Calculated properties

InGaSc2N4 (I-4), at 10 GPa / DFT (PBEsol) / lattice constant a: 4.690 Å / lattice constant c: 9.417 Å / density: 5.300 g/cm³ / mean distance to the nearest neighbour: 1.985 Å / mean distance from the Sc site to its 4 nearest neighbours: 2.047 Å
ordered Mg0.6Zn0.4O (R-3m, #166) / DFT (PBE) / lattice constant a: 3.030 Å / lattice constant c: 37.10 Å / density: 4.791 g/cm³ / mean distance to the nearest neighbour: 2.134 Å / shortest distance from O to its first shell of neighbours: 2.116 Å / longest distance from O to its first shell of neighbours: 2.168 Å
LiNbO3-type InFeO3 (R3c, #161), -1% biaxial strain in the (11-20) plane / r2SCAN meta-GGA (remark: not the ground state) / lattice constant a: 5.276 Å / lattice constant c: 13.99 Å / density: 6.401 g/cm³ / mean distance to the nearest neighbour: 1.974 Å / shortest distance from O to its first shell of neighbours: 1.934 Å / longest distance from O to its first shell of neighbours: 2.248 Å
Ba3ZrTi2O9 (Pmm2, #25) / DFT (PBEsol) / lattice constant a: 4.054 Å / lattice constant b: 12.03 Å / lattice constant c: 4.127 Å / density: 6.131 g/cm³ / mean distance to the nearest neighbour: 2.113 Å / shortest distance from O to its first shell of neighbours: 1.829 Å